| crystal | space group | system | theory | remark | result |
|---|---|---|---|---|---|
| tetragonal ScCo2NiC | P4/mmm, tetragonal | - | r2SCAN+rVV10 | - | density of electronic states g(E) within roughly 0.4 eV on either side of the Fermi level 0.628 states/eV per atom |
| tetragonal Ti2NiPd5 | I4/mmm, tetragonal | - | PBEsol | - | density of electronic states g(E) within roughly 0.4 eV on either side of the Fermi level 0.848 states/eV per atom; G_VRH 102.1 GPa; isotropic Young's modulus in the Voigt–Reuss–Hill (VRH) scheme 263.3 GPa; maximum zone-centre vibrational frequency of the computational cell 265.4 cm⁻¹; mixing energy relative to TiNi3 and TiPd3 in the Pm-3m structure 27.27 meV/atom; Poisson's ratio from the Hill-averaged bulk and shear moduli 0.290 |
| tetragonal Mg2InBi | P4/mmm, tetragonal | - | PBEsol | - | density of electronic states g(E) within roughly 0.4 eV on either side of the Fermi level 0.373 states/eV per atom |
| monoclinic VSn3S5Se3 | Pm, monoclinic | - | vdW-DF-cx | - | density of electronic states g(E) within roughly 0.4 eV on either side of the Fermi level 0.319 states/eV per atom; spin polarisation of the electronic states near the Fermi level 34.14 %; maximum local spin moment 0.661 Bohr magnetons |
| orthorhombic Hf2CrIn | Cmmm, orthorhombic | - | PBEsol | - | density of electronic states g(E) within roughly 0.4 eV on either side of the Fermi level 0.719 states/eV per atom |
| SnBi4O7 | P-3m1 | - | r2SCAN+rVV10 | - | density of electronic states g(E) within roughly 0.4 eV on either side of the Fermi level 0.106 states/eV per atom |
| HfTi2Pt9 | P-3m1 | - | vdW-DF-cx | - | density of electronic states g(E) within roughly 0.4 eV on either side of the Fermi level 0.629 states/eV per atom |
| tetragonal TiCu3 | P4/mmm, tetragonal | - | vdW-DF-cx | doubtful | density of electronic states g(E) within roughly 0.4 eV on either side of the Fermi level 1.327 states/eV per atom; spin polarisation of the electronic states near the Fermi level 14.44 %; maximum local spin moment 0.587 Bohr magnetons |
| cubic In4Co4BiSb3 | P-43m, cubic | -1% [110] uniaxial strain | r2SCAN+SOC | - | density of electronic states g(E) within roughly 0.4 eV on either side of the Fermi level 0.739 states/eV per atom; total energy per atom referenced to zero strain 0.560 meV/atom; applied uniaxial stress (σ > 0 for tension) -0.932 GPa |
| tetragonal Y6Co4NiPd | I4/mmm, tetragonal | - | PBEsol+SOC | - | density of electronic states g(E) within roughly 0.4 eV on either side of the Fermi level 0.674 states/eV per atom; maximum local spin moment 0.858 Bohr magnetons; maximum on-site orbital magnetic moment (absolute value) 0.056 Bohr magnetons |
| AlNb2Mo2W | Cm | - | LDA | - | density of electronic states g(E) within roughly 0.4 eV on either side of the Fermi level 0.798 states/eV per atom |
| monoclinic Cu4Ag | C2/m, monoclinic | - | r2SCAN+rVV10+SOC | - | density of electronic states g(E) within roughly 0.4 eV on either side of the Fermi level 0.286 states/eV per atom |
| trigonal Mn2OsC6As6 | P-31m, trigonal | - | revTPSS | - | density of electronic states g(E) within roughly 0.4 eV on either side of the Fermi level 0.162 states/eV per atom; spin polarisation of the electronic states near the Fermi level 53.37 %; maximum local spin moment 4.154 Bohr magnetons |
| hcp Ag | - | - | optB88-vdW | - | density of electronic states g(E) within roughly 0.4 eV on either side of the Fermi level 0.277 states/eV per atom |
| pyrite-type OsO2 | - | - | r2SCAN | - | density of electronic states g(E) within roughly 0.4 eV on either side of the Fermi level 0.495 states/eV per atom |
| monoclinic MnPdNi10 | C2/m, monoclinic | - | PBEsol+SOC | - | density of electronic states g(E) within roughly 0.4 eV on either side of the Fermi level 1.393 states/eV per atom; maximum local spin moment 3.306 Bohr magnetons; maximum on-site orbital magnetic moment (absolute value) 0.045 Bohr magnetons |
| monoclinic MgHf2N | C2/m, monoclinic | - | HSE06 | - | density of electronic states g(E) within roughly 0.4 eV on either side of the Fermi level 0.374 states/eV per atom |
| hexagonal Ta4Nb3 | P6/mmm, hexagonal | - | LDA+SOC | - | density of electronic states g(E) within roughly 0.4 eV on either side of the Fermi level 1.042 states/eV per atom |
| WNb3SSe7 | P3m1 | - | r2SCAN+D3(BJ) | - | density of electronic states g(E) within roughly 0.4 eV on either side of the Fermi level 0.559 states/eV per atom |
| L10 IrMn | - | under uniaxial strain of +2.25% in the [001] direction, other dimensions fixed | SCAN | - | density of electronic states g(E) within roughly 0.4 eV on either side of the Fermi level 1.150 states/eV per atom; maximum local spin moment 3.408 Bohr magnetons |
| IrPt2Al2 | C2/m | - | r2SCAN | - | density of electronic states g(E) within roughly 0.4 eV on either side of the Fermi level 0.227 states/eV per atom; maximum zone-centre vibrational frequency of the computational cell 410.4 cm⁻¹ |
| monoclinic ZrScRh10 | C2/m, monoclinic | -2.25% [100] uniaxial strain | optPBE-vdW | - | density of electronic states g(E) within roughly 0.4 eV on either side of the Fermi level 1.194 states/eV per atom; total energy per atom referenced to zero strain 4.847 meV/atom; applied uniaxial stress (σ > 0 for tension) -4.511 GPa |
| Ti2Ni2Pd | C2/m | - | r2SCAN | doubtful: it relaxed to a cell whose proportions differ from the given one's by over 8% | density of electronic states g(E) within roughly 0.4 eV on either side of the Fermi level 0.724 states/eV per atom; G_VRH 40.14 GPa; isotropic Young's modulus in the Voigt–Reuss–Hill (VRH) scheme 111.4 GPa; maximum zone-centre vibrational frequency of the computational cell 315.7 cm⁻¹; mixing energy relative to Ti2Ni3 and Ti2Pd3 in the C2/m structure 23.80 meV/atom; Poisson's ratio from the Hill-averaged bulk and shear moduli 0.388 |
| monoclinic Ga4Al2N4SbP | Cm, monoclinic | - | r2SCAN | - | density of electronic states g(E) within roughly 0.4 eV on either side of the Fermi level 0.073 states/eV per atom; maximum zone-centre vibrational frequency of the computational cell 663.5 cm⁻¹ |